Simulation summary

- sulvanite copper niobium sulfide: r²SCAN electric field gradient asymmetry η at the sulfur nucleus 0.00, magnitude of CQ(S) 7.05 MHz, highest pure quadrupole resonance frequency of sulfur 3.53 MHz